Relaxed structures from a DFT study of an As vacancy near the interface of Al2O3 on In-terminated InAs(001)

They can include metastable forms and reference structures, such as a clean host or a free molecule. Learned potentials proposed many of the starting structures, and made any amorphous part.

A periodic cell (Al62As39H2In48O104, charge -4, net moment 1 μB), relaxed in r2SCAN:
255
Lattice="12.2171 0 0 0 12.2171 0 -0.1269 -0.2775 28.9809" pbc="T T T"
In 3.312 5.457 0.011
In 2.669 0.242 0.316
In 6.324 8.779 0.54
In 11.975 9.029 0.529
In 8.966 6.152 0.601
In 6.18 3.049 0.666
In 9.32 11.809 0.669
As 1.392 4.227 1.435
As 4.442 7.355 1.645
As 1.469 10.615 1.788
As 10.756 1.384 1.9
As 4.415 1.516 1.864
As 7.418 10.648 1.986
As 10.64 7.448 2.113
As 7.561 4.627 2.177
In 3.003 9.004 3.243
In 2.856 3.038 3.334
In 0.087 5.822 3.29
In 9.171 2.95 3.414
In 9.051 9.084 3.445
In 5.905 -0.021 3.466
In 5.896 6.1 3.518
In 0.02 12.098 3.461
As 1.485 7.495 4.823
As 7.567 1.444 4.897
As 4.387 4.493 4.937
As 10.692 4.478 4.933
As 4.444 10.541 4.892
As 10.619 10.606 4.928
As 1.473 1.47 4.955
As 7.503 7.602 4.967
In 6.009 2.971 6.411
In 9.095 6.05 6.423
In 12.139 9.003 6.401
In 12.129 2.939 6.516
In 2.936 6.051 6.498
In 6.019 9.123 6.51
In 2.972 12.111 6.462
In 9.082 12.135 6.47
As 4.528 1.425 7.946
As 7.516 4.536 7.903
As 1.417 10.564 7.926
As 10.576 1.437 8.008
As 1.413 4.516 8.002
As 4.521 7.543 7.991
As 10.569 7.588 7.992
As 7.557 10.632 8.02
In 2.989 2.967 9.47
In 9.025 3.045 9.48
In 12.027 5.987 9.535
In 3.003 9.105 9.479
In 12.125 12.083 9.511
In 6.036 -0.056 9.564
In 6.023 5.999 9.557
In 9.081 9.14 9.62
As 1.435 1.468 10.927
As 1.445 7.538 10.892
As 7.526 1.541 11.021
As 4.489 10.622 11.043
As 10.593 4.41 11.074
As 4.476 4.457 11.063
As 7.559 7.512 11.076
As 10.534 10.762 11.148
In 0.005 9.135 12.399
In 2.904 -0.014 12.503
In 2.801 5.935 12.505
In 11.758 2.426 12.631
In 9.082 5.942 12.62
In 6.01 9.059 12.588
In 6.019 2.968 12.671
In 9.324 0.546 12.765
As 7.604 10.792 13.813
As 1.278 4.232 13.917
As 10.842 7.482 13.859
As 4.253 7.573 13.983
As 1.19 10.867 13.986
As 4.482 1.323 14.175
As 7.565 4.435 14.28
In 9.254 9.215 15.081
In 8.834 2.037 15.24
In 3.147 3.202 15.434
In 2.794 9.437 15.382
In 0.017 5.892 15.489
In 5.765 5.978 15.515
H 8.245 7.801 15.62
In 5.936 11.729 15.679
In 11.525 12.036 15.876
O 7.078 1.24 16.079
O 10.992 9.836 16.221
O 4.633 10.06 16.197
O 4.043 4.92 16.391
O 10.956 5.204 16.85
O 6.327 7.564 16.821
O 1.447 6.614 16.96
O 1.211 0.08 17.245
Al 5.039 8.677 17.244
O 8.154 9.877 17.215
O 8.997 2.573 17.304
O 2.451 2.624 17.352
O 1.793 9.588 17.438
Al 3.066 5.938 17.465
O 3.757 7.549 17.5
Al 7.881 8.13 17.486
O 9.657 7.764 17.616
Al 9.762 5.997 17.736
Al 7.207 1.264 17.819
O 8.153 5.301 17.773
Al 10.779 9.141 17.789
Al 1.015 1.668 17.942
O 11.552 1.871 17.889
O 5.989 0.007 18.045
Al 1.439 8.006 18.072
Al 1.837 11.116 18.345
Al 8.271 3.713 18.415
O 8.662 0.432 18.466
Al 8.647 10.919 18.505
O 5.605 9.55 18.639
Al 10.006 1.731 18.655
O 6.78 2.755 18.718
O 12.025 8.376 18.818
O 10.412 10.599 18.77
Al 3 3.147 18.962
O 2.659 4.889 18.955
Al 5.046 11.169 19.024
O 3.373 11.421 19.002
O 7.488 7.712 19.228
O 5.538 5.085 19.424
O 9.997 5.893 19.481
O 2.213 7.42 19.524
O 1.68 2.125 19.627
O 9.269 3.057 19.781
Al 6.379 6.482 19.859
O 8.023 10.188 19.944
O 0.762 11.487 19.867
Al 5.865 3.513 20.028
O 4.295 2.619 20.073
Al 11.176 11.474 20.106
Al 6.557 9.113 20.168
O 10.599 0.894 20.281
O 0.19 6.079 20.332
Al 1.938 5.735 20.411
O 5.278 7.77 20.431
O 11.58 3.33 20.545
Al 11.085 4.955 20.471
Al 11.659 7.748 20.467
Al 3.559 7.887 20.527
O 5.549 10.751 20.794
Al 9.097 6.572 20.872
O 9.908 8.124 20.94
Al 0.906 2.798 21.052
O 7.476 6.059 21.218
Al 10.12 2.355 21.325
O 3.017 9.398 21.258
Al 1.545 -0.078 21.371
Al 8.937 9.696 21.399
O 3.151 6.468 21.506
O 10.605 10.513 21.492
O 3.303 0.076 21.627
Al 4.253 1.623 21.613
O 6.736 3.551 21.572
O 1.763 4.24 21.584
O 5.95 1.057 21.656
O 10.118 5.439 21.862
O 0.276 8.237 21.897
O 7.374 8.774 21.924
Al 4.088 10.64 21.958
O 0.841 1.38 22.096
Al 6.609 11.693 22.208
O 8.788 1.641 22.304
O 8.288 11.128 22.341
Al 1.627 9.288 22.412
O 0.86 10.906 22.431
Al 7.1 2.143 22.606
Al 7.112 5.107 22.681
O 3.855 2.677 22.908
O 10.968 2.954 22.973
O 5.32 5.131 23.006
Al 4.082 6.384 22.958
Al 11.43 10.744 23.051
O 5.393 10.921 23.193
O 4.848 7.894 23.25
Al 8.998 0.17 23.425
Al 1.572 4.606 23.365
O 0.167 5.601 23.425
Al 6.567 8.13 23.368
O 10.865 0.189 23.477
O 8.464 4.292 23.515
Al 12.085 1.685 23.633
Al 10.483 4.902 23.569
O 3.036 10.421 23.606
O 7.193 0.563 23.784
Al 0.018 7.42 23.768
O 1.778 8.239 23.773
Al 4.808 3.692 23.913
O 7.275 6.593 23.924
O 2.916 5.595 24.075
O 11.478 9.354 24.128
O 6.357 2.812 24.181
O 1.139 3.138 24.244
O 10.471 6.7 24.258
Al 4.288 11.32 24.455
O 8.951 11.322 24.946
O 6.605 9.045 24.962
Al 2.633 9.195 25.007
O 4.515 0.696 25.05
Al 8.358 3.613 25.127
O 0.625 0.909 25.205
Al 6.518 1.26 25.328
O 10.08 4.156 25.343
Al 7.505 10.449 25.514
O 4.502 4.409 25.55
O 0.4 7.545 25.642
Al 7.263 6.36 25.703
Al 1.354 2.457 25.849
Al 3.603 6.004 25.757
O 3.49 7.826 25.785
O 4.243 10.169 25.782
O 8.205 2 25.903
Al 11.964 9.258 25.857
O 1.416 10.162 25.943
Al 10.397 6.857 25.987
Al 5.155 8.455 26.09
O 7.252 4.603 26.151
O 6.47 11.713 26.212
O 5.636 6.757 26.287
O 11.374 10.906 26.39
Al 0.669 11.772 26.366
O 8.679 7.068 26.457
Al 4.136 1.346 26.649
Al 9.697 11.164 26.563
O 5.681 2.188 26.727
O 2.777 2.306 26.756
Al 5.68 3.967 26.766
O 10.679 8.413 26.843
Al 10.951 4.038 26.853
O 8.418 9.953 26.926
O 0.241 3.163 26.979
O 2.383 5.693 27.041
O 11.437 5.729 27.016
Al 0.813 6.618 27.102
Al 5.154 10.938 27.13
Al 8.759 1.805 27.621
O 9.481 0.201 27.718
Al 9.098 8.555 27.738
O 5.552 9.325 27.678
O 4.098 -0.066 27.769
O 0.957 0.324 27.937
O 10.123 2.887 27.909
H 9.201 5.061 28.125
O 5.063 4.272 28.385
O 0.951 7.624 28.474
In 12.043 2.063 28.806
O 7.575 1.709 28.854
O 8.006 7.724 28.9
O 10.047 9.724 28.925

A periodic cell (Al62As39H2In48O104, charge -2, net moment 1 μB), relaxed in r2SCAN:
255
Lattice="12.2171 0 0 0 12.2171 0 -0.1269 -0.2775 28.9809" pbc="T T T"
In 3.283 5.464 0.02
In 2.676 0.196 0.331
In 6.317 8.759 0.515
In 11.952 9.04 0.522
In 6.15 3.021 0.636
In 8.954 6.138 0.563
In 9.265 11.834 0.658
As 1.391 4.197 1.433
As 4.458 7.328 1.633
As 1.476 10.585 1.784
As 10.766 1.348 1.902
As 4.407 1.494 1.865
As 7.419 10.613 1.989
As 7.565 4.591 2.132
As 10.644 7.413 2.08
In 3.042 8.981 3.213
In 2.867 3.024 3.339
In 0.095 5.802 3.256
In 9.192 2.947 3.377
In 9.073 9.057 3.421
In 5.922 12.172 3.45
In 5.926 6.07 3.496
In 0.054 12.076 3.462
As 1.539 7.448 4.772
As 7.609 1.418 4.856
As 10.738 4.431 4.901
As 4.431 4.461 4.924
As 7.54 7.564 4.949
As 4.484 10.501 4.871
As 10.653 10.572 4.904
As 1.519 1.43 4.957
In -0.009 8.969 6.335
In 6.068 2.945 6.378
In 9.143 6.002 6.376
In 3.041 12.071 6.445
In 9.124 12.114 6.437
In 12.161 2.89 6.495
In 2.983 6.023 6.473
In 6.075 9.101 6.49
As 4.643 1.352 7.92
As 7.581 4.491 7.881
As 10.668 7.52 7.907
As 1.477 10.521 7.89
As 10.619 1.393 8.004
As 1.48 4.448 7.962
As 4.566 7.526 7.967
As 7.628 10.603 8.004
In 3.073 2.883 9.386
In 9.066 2.995 9.477
In 12.109 5.935 9.468
In 6.082 5.978 9.5
In 3.073 9.101 9.458
In 9.228 9.096 9.509
In 12.168 12.002 9.476
In 6.179 -0.061 9.594
As 1.537 7.471 10.844
As 1.483 1.423 10.87
As 4.559 4.366 10.964
As 10.63 4.422 11.033
As 7.68 7.501 10.953
As 4.572 10.622 11.04
As 7.682 1.491 11.135
As 10.586 10.71 11.134
In -0.05 8.962 12.274
In 2.889 5.824 12.392
In 3.058 0.09 12.454
In 11.839 2.48 12.518
In 6.262 9.127 12.474
In 6.089 2.972 12.647
In 9.079 5.921 12.574
In 9.581 0.592 12.901
As 4.69 7.296 13.666
As 1.582 10.465 13.809
As 7.73 10.88 13.837
As 1.298 4.263 13.883
As 10.817 7.442 13.875
As 4.49 1.423 14.199
As 7.584 4.456 14.283
In 3.29 8.918 15.054
In 9.217 9.146 15.057
In 8.838 2.205 15.266
In 3.137 3.321 15.466
In -0.019 5.853 15.49
In 5.8 5.901 15.638
H 8.113 7.821 15.603
In 5.938 11.824 15.605
O 7.061 1.326 16.04
O 4.806 10.037 16.042
In 0.434 10.896 16.018
O 11.002 9.733 16.288
O 3.963 5.057 16.469
O 10.979 5.017 16.831
O 1.319 6.735 16.954
O 6.328 7.476 16.987
O 3.686 7.771 17.029
Al 5.132 8.745 17.203
O 1.267 0.088 17.346
O 2.378 2.653 17.319
O 8.898 2.584 17.363
O 8.498 9.69 17.396
Al 2.966 6.154 17.506
O 9.693 7.573 17.509
Al 7.939 7.961 17.566
O 1.508 9.74 17.583
Al 9.806 5.841 17.724
Al 7.21 1.317 17.782
O 11.458 1.817 17.815
O 8.135 5.284 17.779
Al 0.92 1.723 17.902
Al 10.511 9.134 17.865
O 6.008 0.021 17.986
Al 1.199 8.095 18.089
O 8.631 0.441 18.465
Al 8.188 3.716 18.492
O 5.723 9.589 18.594
Al 8.674 10.95 18.59
Al 1.847 11.175 18.568
Al 9.961 1.738 18.675
O 6.693 2.76 18.736
O 10.437 10.664 18.837
Al 2.926 3.18 18.935
O 2.587 4.922 18.926
O 11.85 8.39 18.892
Al 5.122 11.193 19.023
O 3.443 11.367 19.044
O 2.362 7.428 19.259
O 7.572 7.659 19.337
O 5.485 5.106 19.422
O 9.979 5.872 19.48
O 1.586 2.166 19.578
O 9.187 3.038 19.819
Al 6.333 6.486 19.894
Al 5.782 3.527 20.043
O 8.012 10.213 19.995
O 0.766 11.549 19.997
O 4.202 2.649 20.081
Al 6.561 9.13 20.205
Al 11.166 11.518 20.188
O 10.585 0.941 20.313
O 5.228 7.816 20.329
Al 1.904 5.712 20.397
O 0.194 6.177 20.351
O 11.515 3.4 20.522
Al 11.085 5.044 20.542
Al 3.51 7.94 20.497
Al 11.587 7.815 20.559
Al 9.001 6.623 20.798
O 5.542 10.748 20.792
Al 0.825 2.811 21.018
O 9.85 8.159 20.971
O 2.941 9.429 21.241
Al 10.058 2.401 21.343
O 7.41 6.07 21.256
Al 1.509 -0.04 21.521
O 3.059 6.538 21.463
Al 8.906 9.725 21.464
Al 4.2 1.653 21.634
O 6.666 3.576 21.579
O 1.705 4.244 21.558
O 10.58 10.542 21.56
O 3.268 0.093 21.663
O 5.894 1.076 21.656
O 10.058 5.536 21.871
O 0.263 8.302 21.945
O 7.331 8.789 21.949
Al 4.066 10.646 21.939
O 0.798 1.442 22.126
Al 6.575 11.729 22.243
O 8.735 1.672 22.326
O 8.249 11.156 22.378
Al 1.623 9.338 22.504
Al 7.043 2.172 22.606
O 0.82 10.948 22.553
Al 7.052 5.141 22.72
O 3.793 2.709 22.928
Al 4.001 6.421 22.929
O 10.916 2.998 22.954
O 5.241 5.172 22.976
O 4.8 7.927 23.148
Al 11.381 10.777 23.136
O 5.347 10.936 23.187
Al 1.476 4.6 23.336
O 0.104 5.632 23.383
Al 6.509 8.15 23.395
Al 8.952 0.214 23.454
O 10.82 0.239 23.517
O 8.43 4.336 23.523
Al 10.403 4.96 23.574
O 3.01 10.389 23.603
Al 12.024 1.737 23.659
O 7.134 0.593 23.789
Al -0.018 7.44 23.792
O 1.763 8.23 23.828
Al 4.756 3.741 23.908
O 2.821 5.588 24.021
O 7.193 6.612 23.982
O 6.304 2.857 24.174
O 11.452 9.362 24.18
O 1.041 3.171 24.268
O 10.444 6.732 24.289
Al 4.249 11.315 24.459
O 6.554 9.084 24.971
O 8.918 11.352 24.959
O 4.458 0.697 25.051
Al 8.326 3.638 25.133
Al 2.653 9.178 25.054
O 0.61 0.922 25.225
Al 6.469 1.296 25.331
O 10.049 4.165 25.346
O 4.485 4.53 25.538
Al 7.475 10.473 25.537
Al 3.392 5.961 25.709
O 0.361 7.527 25.674
Al 7.296 6.404 25.773
O 3.553 7.762 25.762
O 4.197 10.162 25.796
O 8.161 2.016 25.893
Al 1.296 2.482 25.867
Al 11.971 9.274 25.899
Al 10.425 6.898 26.018
O 1.42 10.157 25.984
O 7.236 4.628 26.162
Al 5.186 8.447 26.184
O 6.431 11.743 26.214
O 11.373 10.932 26.4
Al 0.671 11.792 26.397
O 5.815 6.869 26.545
O 8.725 7.109 26.487
Al 4.081 1.399 26.629
Al 9.691 11.18 26.563
O 5.624 2.251 26.697
O 2.754 2.405 26.72
Al 5.646 4.044 26.768
Al 10.885 4.048 26.875
O 10.713 8.44 26.914
O 8.414 9.966 26.93
O 0.169 3.15 27.01
O 2.28 5.659 27.044
O 11.392 5.729 27.061
Al 5.104 10.988 27.126
Al 0.749 6.612 27.156
Al 8.711 1.801 27.61
O 4.037 -0.014 27.745
O 9.484 0.222 27.712
O 5.509 9.406 27.727
Al 9.101 8.578 27.762
O 10.052 2.902 27.933
O 0.965 0.364 27.969
H 9.124 5.062 28.067
O 5.012 4.27 28.395
O 0.958 7.622 28.511
O 7.517 1.633 28.83
In 11.962 2.061 28.812
O 8.028 7.745 28.935
O 10.032 9.758 28.949

A periodic cell (Al62As39H2In48O104, charge -1), relaxed in r2SCAN:
255
Lattice="12.2171 0 0 0 12.2171 0 -0.1269 -0.2775 28.9809" pbc="T T T"
In 3.293 5.447 0.009
In 2.688 0.169 0.32
In 6.308 8.772 0.526
In 11.948 9.002 0.507
In 6.162 3.001 0.633
In 8.945 6.134 0.567
In 9.282 11.808 0.642
As 1.386 4.205 1.44
As 4.439 7.332 1.631
As 1.451 10.578 1.775
As 10.755 1.341 1.901
As 4.391 1.498 1.858
As 7.419 10.621 1.985
As 7.55 4.593 2.131
As 10.616 7.42 2.094
In 3.004 8.98 3.209
In 2.848 3.022 3.34
In 0.066 5.803 3.255
In 9.173 2.943 3.37
In 9.044 9.056 3.442
In 5.902 12.175 3.435
In 5.902 6.072 3.488
In 0.045 12.079 3.461
As 1.49 7.462 4.777
As 7.572 1.431 4.853
As 10.703 4.434 4.905
As 4.397 4.475 4.923
As 4.453 10.51 4.854
As 10.619 10.596 4.904
As 1.489 1.443 4.971
As 7.491 7.57 4.963
In 12.153 8.989 6.339
In 6.034 2.963 6.373
In 9.091 5.994 6.373
In 3.026 12.084 6.437
In 9.082 12.128 6.436
In 12.125 2.909 6.512
In 2.941 6.038 6.465
In 5.997 9.097 6.497
As 4.599 1.391 7.931
As 7.518 4.507 7.904
As 10.562 7.568 7.898
As 1.484 10.508 7.87
As 10.561 1.415 8.011
As 1.422 4.502 7.971
As 4.49 7.532 7.999
As 7.54 10.634 7.982
In 3.05 2.962 9.381
In 12.043 6.028 9.442
In 12.168 12.013 9.389
In 8.984 2.996 9.497
In 6.023 6.001 9.528
In 2.99 9.079 9.524
In 9.034 9.073 9.507
In 6.11 -0.047 9.601
As 1.454 1.464 10.796
As 1.387 7.523 10.936
As 4.493 4.424 11.033
As 10.508 4.553 10.975
As 10.622 10.595 10.979
As 7.502 7.552 11.061
As 4.529 10.62 11.056
As 7.634 1.455 11.185
In 11.8 2.643 12.312
In 2.9 -0.001 12.388
In 9.917 0.542 12.388
In 2.75 5.857 12.446
In 12.077 8.997 12.497
In 9.026 6.021 12.622
In 6.063 3.012 12.675
In 5.934 9.013 12.66
H 7.066 9.783 13.824
As 1.164 4.256 13.908
As 4.155 7.506 13.945
As 1.315 10.758 13.888
As 4.33 1.446 14.096
As 10.59 7.538 14.111
As 7.384 4.649 14.306
As 9.594 0.138 14.948
In 9.222 9.723 15.026
In 8.675 2.571 15.332
In 2.832 9.328 15.39
In 3.015 3.286 15.474
In -0.003 5.937 15.544
In 5.547 6.107 15.693
In 11.959 11.694 15.77
In 5.421 -0.04 15.953
O 6.944 1.399 16.078
O 4.692 10.147 16.096
O 11.273 9.759 16.272
O 3.936 4.866 16.51
O 6.702 7.872 16.463
O 1.55 6.706 16.905
O 11.022 5.19 16.968
Al 5.287 8.778 17.081
O 8.376 9.909 17.199
O 1.185 0.012 17.257
O 2.384 2.53 17.344
O 4.28 7.354 17.276
O 8.87 2.612 17.433
O 9.664 7.746 17.505
O 1.9 9.545 17.478
Al 3.12 6.028 17.633
Al 7.96 8.226 17.613
Al 7.238 1.379 17.819
O 11.473 1.776 17.82
Al 9.785 5.992 17.796
Al 10.768 9.153 17.789
O 8.17 5.328 17.913
Al 0.936 1.622 17.963
O 5.928 0.142 18.065
Al 1.34 8.008 18.073
Al 1.867 11.077 18.388
O 8.621 0.468 18.52
O 5.722 9.621 18.549
Al 8.719 10.974 18.533
Al 8.224 3.756 18.593
Al 9.981 1.743 18.704
O 6.733 2.8 18.804
O 10.466 10.633 18.772
Al 2.957 3.072 18.942
O 11.998 8.37 18.858
O 3.419 11.459 18.932
O 2.624 4.805 18.982
Al 5.083 11.195 19.042
O 2.471 7.312 19.238
O 7.453 7.728 19.222
O 5.469 5.13 19.482
O 10.085 6.008 19.538
O 1.628 2.071 19.628
O 9.28 3.082 19.866
Al 6.369 6.5 19.893
O 8.06 10.173 19.916
O 0.795 11.48 19.88
O 4.243 2.602 20.085
Al 5.779 3.545 20.078
Al 11.205 11.488 20.138
Al 6.557 9.147 20.176
O 10.62 0.912 20.304
O 0.273 6.109 20.326
Al 1.975 5.634 20.441
O 5.276 7.824 20.399
O 11.606 3.346 20.532
Al 11.154 4.982 20.491
Al 11.613 7.73 20.504
Al 3.563 7.891 20.491
O 5.545 10.731 20.774
Al 9.124 6.561 20.961
O 9.882 8.138 20.997
Al 0.906 2.774 21.077
O 7.488 6.062 21.224
O 2.974 9.394 21.199
Al 1.551 -0.083 21.407
Al 10.137 2.373 21.376
Al 8.932 9.714 21.419
O 3.103 6.513 21.488
O 10.605 10.525 21.505
O 3.311 0.049 21.614
Al 4.244 1.604 21.627
O 6.704 3.572 21.589
O 1.772 4.208 21.624
O 5.947 1.06 21.652
O 10.169 5.433 21.884
O 0.274 8.243 21.889
O 7.358 8.796 21.918
Al 4.082 10.602 21.952
O 0.853 1.37 22.132
Al 6.607 11.719 22.25
O 8.79 1.66 22.336
O 8.283 11.152 22.327
Al 1.621 9.288 22.419
O 0.848 10.903 22.444
Al 7.094 2.158 22.607
Al 7.087 5.119 22.699
O 3.849 2.666 22.913
O 10.996 2.956 22.979
O 5.284 5.15 22.994
Al 4.044 6.407 22.955
Al 11.423 10.745 23.076
O 4.827 7.919 23.194
O 5.378 10.916 23.181
Al 8.996 0.18 23.437
Al 1.566 4.59 23.407
O 0.168 5.595 23.444
Al 6.543 8.147 23.363
O 10.865 0.195 23.498
O 8.457 4.311 23.516
Al 10.502 4.9 23.602
O 3.03 10.393 23.578
Al 12.094 1.679 23.673
O 7.177 0.561 23.785
Al 0.023 7.416 23.797
O 1.773 8.228 23.771
Al 4.796 3.697 23.907
O 7.246 6.604 23.917
O 2.905 5.601 24.079
O 11.478 9.35 24.144
O 6.35 2.819 24.181
O 1.129 3.132 24.292
O 10.476 6.698 24.273
Al 4.266 11.317 24.443
O 8.942 11.312 24.939
O 4.489 0.691 25.05
O 6.585 9.045 24.96
Al 2.617 9.187 25.015
Al 8.343 3.613 25.124
O 0.618 0.907 25.252
Al 6.504 1.259 25.332
O 10.074 4.139 25.346
O 4.489 4.399 25.546
Al 7.494 10.444 25.52
Al 7.246 6.361 25.701
O 0.415 7.555 25.66
Al 3.61 6.002 25.765
O 3.481 7.822 25.779
O 4.225 10.167 25.769
O 8.19 1.997 25.9
Al 1.342 2.456 25.9
Al 11.962 9.257 25.875
Al 10.381 6.856 26.001
O 1.416 10.17 25.959
Al 5.14 8.453 26.092
O 7.237 4.604 26.151
O 6.457 11.712 26.206
O 5.612 6.747 26.28
O 8.661 7.078 26.448
O 11.373 10.899 26.417
Al 0.664 11.773 26.414
Al 9.694 11.164 26.553
Al 4.118 1.344 26.651
O 5.668 2.182 26.733
O 2.767 2.31 26.803
Al 5.664 3.964 26.765
Al 10.927 4.038 26.871
O 10.677 8.404 26.865
O 8.413 9.958 26.93
O 0.213 3.148 27.029
O 2.385 5.684 27.046
O 11.434 5.723 27.008
Al 0.812 6.607 27.109
Al 5.139 10.936 27.116
Al 8.739 1.791 27.616
O 9.5 0.206 27.707
Al 9.083 8.556 27.742
O 5.537 9.325 27.672
O 4.077 -0.077 27.762
O 10.085 2.893 27.928
O 0.947 0.336 27.997
H 9.199 5.081 28.076
O 5.038 4.256 28.387
O 0.952 7.585 28.503
In 11.974 2.057 28.823
O 7.562 1.636 28.857
O 7.987 7.713 28.894
O 10.023 9.712 28.941
